{"formula": "TaMnO4", "sg": "#2", "xc": "Boltzmann equation in r2SCAN", "proportion of the phonon thermal conductivity due to interband tunnelling at 300 K in r2SCAN [%]": 4.47, "mean phonon Γ/ω (r2SCAN, 300 K) [%]": 1.6}
{"formula": "antifluorite dimagnesium silicide", "xc": "Boltzmann equation in r2SCAN", "proportion of the phonon thermal conductivity due to interband tunnelling at 300 K in r2SCAN [%]": 1.04, "ratio of maximum to minimum directional lattice thermal conductivity at 300 K from the Boltzmann transport equation with the r2SCAN functional": 1.00, "lattice thermal conductivity along the least conductive direction at 300 K (BTE, r2SCAN) [W/mK]": 12.44, "mean phonon Γ/ω (r2SCAN, 300 K) [%]": 1.4, "average lattice thermal conductivity at 300 K from the Boltzmann transport equation with r2SCAN [W/mK]": 12.44, "expt.": "thermal conductivity 7.9 W/(m K) (antifluorite, lattice part)"}
{"formula": "AlCd2AgS4", "sg": "#121", "xc": "Boltzmann equation in r2SCAN", "proportion of the phonon thermal conductivity due to interband tunnelling at 300 K in r2SCAN [%]": 4.03, "ratio of maximum to minimum directional lattice thermal conductivity at 300 K from the Boltzmann transport equation with the r2SCAN functional": 1.08, "lattice thermal conductivity along the least conductive direction at 300 K (BTE, r2SCAN) [W/mK]": 2.11, "mean phonon Γ/ω (r2SCAN, 300 K) [%]": 2.5, "average lattice thermal conductivity at 300 K from the Boltzmann transport equation with r2SCAN [W/mK]": 2.23}
{"formula": "scheelite SrWO4", "sg": "I41/a", "xc": "Boltzmann equation in r2SCAN", "proportion of the phonon thermal conductivity due to interband tunnelling at 300 K in r2SCAN [%]": 8.10, "ratio of maximum to minimum directional lattice thermal conductivity at 300 K from the Boltzmann transport equation with the r2SCAN functional": 1.05, "lattice thermal conductivity along the least conductive direction at 300 K (BTE, r2SCAN) [W/mK]": 3.01, "mean phonon Γ/ω (r2SCAN, 300 K) [%]": 2.2, "average lattice thermal conductivity at 300 K from the Boltzmann transport equation with r2SCAN [W/mK]": 3.11, "expt.": "thermal conductivity 3 W/(m K) (single crystal, 298 K)"}
{"formula": "WSc2O6", "sg": "#136", "xc": "Boltzmann equation in r2SCAN", "proportion of the phonon thermal conductivity due to interband tunnelling at 300 K in r2SCAN [%]": 6.18, "ratio of maximum to minimum directional lattice thermal conductivity at 300 K from the Boltzmann transport equation with the r2SCAN functional": 1.10, "lattice thermal conductivity along the least conductive direction at 300 K (BTE, r2SCAN) [W/mK]": 9.48, "mean phonon Γ/ω (r2SCAN, 300 K) [%]": 2.3, "average lattice thermal conductivity at 300 K from the Boltzmann transport equation with r2SCAN [W/mK]": 10.13}
{"formula": "C40 tungsten silicide", "xc": "Boltzmann equation in r2SCAN", "proportion of the phonon thermal conductivity due to interband tunnelling at 300 K in r2SCAN [%]": 1.54, "ratio of maximum to minimum directional lattice thermal conductivity at 300 K from the Boltzmann transport equation with the r2SCAN functional": 1.42, "lattice thermal conductivity along the least conductive direction at 300 K (BTE, r2SCAN) [W/mK]": 12.61, "mean phonon Γ/ω (r2SCAN, 300 K) [%]": 0.7, "average lattice thermal conductivity at 300 K from the Boltzmann transport equation with r2SCAN [W/mK]": 14.37, "expt.": "WSi2 (I4/mmm): thermal conductivity 47.7 W/(m K) (293 K)"}
{"formula": "Cu2HgSiS4", "sg": "Pmn21", "xc": "Boltzmann equation in r2SCAN", "proportion of the phonon thermal conductivity due to interband tunnelling at 300 K in r2SCAN [%]": 9.90, "ratio of maximum to minimum directional lattice thermal conductivity at 300 K from the Boltzmann transport equation with the r2SCAN functional": 1.46, "lattice thermal conductivity along the least conductive direction at 300 K (BTE, r2SCAN) [W/mK]": 1.18, "mean phonon Γ/ω (r2SCAN, 300 K) [%]": 4.1, "average lattice thermal conductivity at 300 K from the Boltzmann transport equation with r2SCAN [W/mK]": 1.47}
{"formula": "orthorhombic barium dihydride", "xc": "Boltzmann equation in r2SCAN", "proportion of the phonon thermal conductivity due to interband tunnelling at 300 K in r2SCAN [%]": 3.89, "ratio of maximum to minimum directional lattice thermal conductivity at 300 K from the Boltzmann transport equation with the r2SCAN functional": 1.12, "lattice thermal conductivity along the least conductive direction at 300 K (BTE, r2SCAN) [W/mK]": 5.18, "mean phonon Γ/ω (r2SCAN, 300 K) [%]": 4.7, "average lattice thermal conductivity at 300 K from the Boltzmann transport equation with r2SCAN [W/mK]": 5.45}
{"formula": "BaTi2O5", "sg": "C2", "xc": "Boltzmann equation in r2SCAN", "proportion of the phonon thermal conductivity due to interband tunnelling at 300 K in r2SCAN [%]": 25.79, "ratio of maximum to minimum directional lattice thermal conductivity at 300 K from the Boltzmann transport equation with the r2SCAN functional": 1.33, "lattice thermal conductivity along the least conductive direction at 300 K (BTE, r2SCAN) [W/mK]": 2.32, "mean phonon Γ/ω (r2SCAN, 300 K) [%]": 3.7, "average lattice thermal conductivity at 300 K from the Boltzmann transport equation with r2SCAN [W/mK]": 2.73, "expt.": "thermal conductivity 0.0302 W/(cm K), or 3.02 W/(m K) (328.3 K)"}
{"formula": "Nb4CaO10", "sg": "#1", "xc": "Boltzmann equation in r2SCAN", "proportion of the phonon thermal conductivity due to interband tunnelling at 300 K in r2SCAN [%]": 15.91, "ratio of maximum to minimum directional lattice thermal conductivity at 300 K from the Boltzmann transport equation with the r2SCAN functional": 1.35, "lattice thermal conductivity along the least conductive direction at 300 K (BTE, r2SCAN) [W/mK]": 2.79, "mean phonon Γ/ω (r2SCAN, 300 K) [%]": 2.5, "average lattice thermal conductivity at 300 K from the Boltzmann transport equation with r2SCAN [W/mK]": 3.32}
{"formula": "pyrite-type MgSe2", "sg": "Pa-3", "xc": "Boltzmann equation in r2SCAN", "proportion of the phonon thermal conductivity due to interband tunnelling at 300 K in r2SCAN [%]": 2.39, "ratio of maximum to minimum directional lattice thermal conductivity at 300 K from the Boltzmann transport equation with the r2SCAN functional": 1.00, "lattice thermal conductivity along the least conductive direction at 300 K (BTE, r2SCAN) [W/mK]": 6.41, "mean phonon Γ/ω (r2SCAN, 300 K) [%]": 1.2, "average lattice thermal conductivity at 300 K from the Boltzmann transport equation with r2SCAN [W/mK]": 6.41}
{"formula": "Mg3TeO6", "sg": "R-3", "xc": "Boltzmann equation in r2SCAN", "proportion of the phonon thermal conductivity due to interband tunnelling at 300 K in r2SCAN [%]": 7.26, "ratio of maximum to minimum directional lattice thermal conductivity at 300 K from the Boltzmann transport equation with the r2SCAN functional": 1.00, "lattice thermal conductivity along the least conductive direction at 300 K (BTE, r2SCAN) [W/mK]": 8.33, "mean phonon Γ/ω (r2SCAN, 300 K) [%]": 1.6, "average lattice thermal conductivity at 300 K from the Boltzmann transport equation with r2SCAN [W/mK]": 8.34}